First-principles data

Crystal; Case; Functional; Remark; Thermochemical threshold energy at 0 K [eV]
gas-phase dissociative ionization e⁻ + Hhfac → CF3C(OH)CC(O)CF3 + H⁺ + 2 e⁻; parent molecule: hexafluoroacetylacetone (enol); ωB97M-V//ωB97X-D3(BJ); -; 18.58
gas-phase dissociative electron attachment e⁻ + GeCl(OEt) → GeCl⁻ + OEt; -; ωB97M-V//ωB97X-D3(BJ); "not checked against measurements; a structure keeps a stray imaginary mode"; 2.64
gas-phase dissociative electron attachment e⁻ + MoO2Cl2(SMe2) → MoO2Cl(SMe2) + Cl⁻; -; B2GP-PLYP-D3(BJ)//ωB97X-D3(BJ); not checked against measurements; 0.06
gas-phase dissociative ionization e⁻ + FeCpH(CO)2 → FeCp(CO)2⁺ + H + 2 e⁻; -; B2GP-PLYP-D3(BJ)//ωB97X-D3(BJ); not checked against measurements; 10.56
gas-phase dissociative electron attachment e⁻ + EtSH → CH2CH2SH + H⁻; parent molecule: ethanethiol; PBE0-D3(BJ)//ωB97X-D3(BJ); not checked against measurements; 3.52
gas-phase EI fragmentation SbF2Cl + e⁻ → [SbFCl]⁺ + F + 2e⁻; -; PBE0-D3(BJ)//ωB97X-D3(BJ); not checked against measurements; 13.14
gas-phase ion-pair formation e⁻ + Si(nPr)(OMe)2 → Si(nPr)(OMe)⁺ + OCH3⁻ + e⁻; -; B2GP-PLYP-D3(BJ)//ωB97X-D3(BJ); not checked against measurements; 9.45
gas-phase dissociative electron attachment e⁻ + MoO2Cl(NMe2) → MoO2Cl⁻ + NMe2; -; ωB97M-V//ωB97X-D3(BJ); "not checked against measurements; a ground state's spin is unsure"; 0.97
gas-phase dissociative electron attachment e⁻ + Ti(NHMe)4 → Ti(NHMe)3⁻ + NHMe; -; PBE0-D3(BJ)//ωB97X-D3(BJ); "not checked against measurements; a ground state's spin is unsure"; 3.45
gas-phase dissociative electron attachment e⁻ + SnMeF3 → SnF3⁻ + CH3; -; CCSD(T)//ωB97X-D3(BJ); not checked against measurements; -1.05
gas-phase dissociative ionization e⁻ + TaMeCl2 → TaCl2 + CH3⁺ + 2 e⁻; -; CCSD(T)//ωB97X-D3(BJ); "not checked against measurements; a ground state's spin is unsure"; 12.77
gas-phase dissociative electron attachment e⁻ + AlHMe → AlMe + H⁻; -; ωB97M-V//ωB97X-D3(BJ); not checked against measurements; 1.07
gas-phase electron-impact dissociative ionization e + Mo(CF3)F5 → MoF5⁺ + CF3 + 2e; -; r2SCAN-D4//ωB97X-D3(BJ); not checked against measurements; 10.85
dissociative electron attachment to gas-phase AlH2(OH) yielding H⁻ and AlH(OH); -; ωB97M-V//ωB97X-D3(BJ); not checked against measurements; 2.88
gas-phase DEA reaction TiOI + e⁻ → TiI⁻ + O; -; B2GP-PLYP-D3(BJ)//ωB97X-D3(BJ); not checked against measurements; 5.98
the gas-phase dissociative electron attachment e⁻ + GeH2(OMe)2 → GeH(OMe)2 + H⁻; -; PBE0-D3(BJ)//ωB97X-D3(BJ); not checked against measurements; 2.77
the gas-phase dissociative ionization e⁻ + GeH2F2 → GeH2F + F⁺ + 2 e⁻; -; ωB97M-V//ωB97X-D3(BJ); not checked against measurements; 22.91
GeH2⁻ + AsH3 channel of dissociative attachment to GeH2(AsH3) in the gas phase; -; CCSD(T)//ωB97X-D3(BJ); not checked against measurements; -0.43
gas-phase dissociative attachment (e + Al(SH)3 → SH⁻ + Al(SH)2); -; PBE0-D3(BJ)//ωB97X-D3(BJ); not checked against measurements; 1.65
gas-phase electron-impact dissociative ionization e + SiH2(NH2)2 → SiH2(NH2)⁺ + NH2 + 2e; -; CCSD(T)//ωB97X-D3(BJ); not checked against measurements; 11.22
gas-phase ion-pair formation e⁻ + Mo(NtBu)(OH) → Mo(OH)⁻ + NtBu⁺ (rearranged) + e⁻; -; B2GP-PLYP-D3(BJ)//ωB97X-D3(BJ); not checked against measurements; 10.57
the gas-phase dissociative electron attachment e⁻ + Sn(SH)2 → Sn(SH) + SH⁻; -; CCSD(T)//ωB97X-D3(BJ); not checked against measurements; 0.83
gas-phase ion-pair formation e⁻ + Mo(NtBu)(NH2) → Mo(NtBu)⁺ + NH2⁻ + e⁻; -; PBE0-D3(BJ)//ωB97X-D3(BJ); not checked against measurements; 9.30
gas-phase EI fragmentation WOF2 + e⁻ → [WF2]⁺ + O + 2e⁻; -; B2GP-PLYP-D3(BJ)//ωB97X-D3(BJ); not checked against measurements; 16.19
gas-phase dissociative ionization e⁻ + GaF3(PMe3) → GaF3⁺ + PMe3 + 2 e⁻; -; ωB97M-V//ωB97X-D3(BJ); not checked against measurements; 15.47
gas-phase dissociative electron attachment e⁻ + W(CO)4(CNMe) → W(CO)4 + CNMe⁻ (as loosely held pieces); CNMe: methyl isocyanide; r2SCAN-D4//ωB97X-D3(BJ); not checked against measurements; 2.37
gas-phase dissociative electron attachment e⁻ + SiCl3(NMe2) → SiCl3 + NMe2⁻; -; ωB97M-V//ωB97X-D3(BJ); not checked against measurements; 3.75
gas-phase dissociative ionization e⁻ + SiCl2(NEtMe) → SiCl2⁺ + NEtMe + 2 e⁻; -; PBE0-D3(BJ)//ωB97X-D3(BJ); not checked against measurements; 11.76
gas-phase ion-pair formation e⁻ + AlCl2(OtBu) → AlCl2⁻ + OtBu⁺ (rearranged) + e⁻; -; ωB97M-V//ωB97X-D3(BJ); not checked against measurements; 8.39
gas-phase dissociative ionization e⁻ + IrCp(C2H4)(CO) → IrCp(C2H4) + CO⁺ + 2 e⁻; -; B2GP-PLYP-D3(BJ)//ωB97X-D3(BJ); not checked against measurements; 16.87
dissociative electron attachment to gas-phase PN producing P⁻ and N; parent molecule: phosphorus mononitride; PBE0-D3(BJ)//ωB97X-D3(BJ); not checked against measurements; 5.14
gas-phase dissociative electron attachment e⁻ + GeH3Et → GeH3⁻ + C2H5; -; B2GP-PLYP-D3(BJ)//ωB97X-D3(BJ); not checked against measurements; 1.62